Computed values

Within PBEsol on r2SCAN+rVV10 geometries, a freestanding (100)-oriented tetragonal ZrO2 (P42/nmc) thin film with a thickness of 8 cation layers (hkl in the 3.6 × 3.6 × 5.2 Å cell setting, 1 NH3/37 Å² adsorbed on each face) (remark: not checked against measurements; it may have no barrier to the lower form; sensitive to the arrangement of H; only metastable) is found to have a size of the vacuum-level shift from one face to the other of 0.01 eV.
Within PBEsol on r2SCAN+rVV10 geometries, an unsupported 6-cation-layer slab model of the brookite TiO2 (010) surface (hkl in the 9.2 × 5.4 × 5.1 Å cell setting, 2 HF/47 Å² adsorbed on each face) (remark: not checked against measurements; sensitive to the arrangement of H) is found to have a size of the vacuum-level shift from one face to the other of 0.38 eV.
the 4-cation-layer free-standing (001) slab of C2/m θ-Al2O3 (indices in the a, b, c = 11.8, 2.9, 5.6 Å setting, adsorbate-free) was studied in HSE06 on r2SCAN+rVV10 geometries (remark: not checked against measurements; it may have no barrier to the lower form; only metastable), where its size of the vacuum-level shift from one face to the other equals 2.43 eV.
a free-standing (112) film of 8 cation layers cut from tetragonal (P42/nmc) Hf0.5Zr0.5O2 (indexed on a 3.6 × 3.6 × 5.2 Å cell, Hf and Zr in alternate planes, with 5 H2O taken up on each face per 37 Å² cell) was studied in r2SCAN on r2SCAN+rVV10 geometries (remark: not checked against measurements; it may have no barrier to the lower form; some molecules are loosely bound and turn easily; sensitive to the arrangement of H; only metastable), where its size of the vacuum-level shift from one face to the other equals 0.45 eV.
Within r2SCAN on r2SCAN+rVV10 geometries, an M-phase (P21/c) HfO2 (101) film with 8 layers of metal ions and vacuum on both sides (with 3 adsorbed H2O per face in a 41 Å² surface unit cell) (remark: not checked against measurements; sensitive to the arrangement of H) is found to have a size of the vacuum-level shift from one face to the other of 0.00 eV.
a free-standing rutile (P42/mnm) GeO2(110) slab with 4 cation layers ((2×1) surface cell of 36 Å², 2 HCl adsorbed per side) was studied in LDA on r2SCAN+rVV10 geometries (remark: not checked against measurements; sensitive to the arrangement of H), where its size of the vacuum-level shift from one face to the other equals 0.01 eV.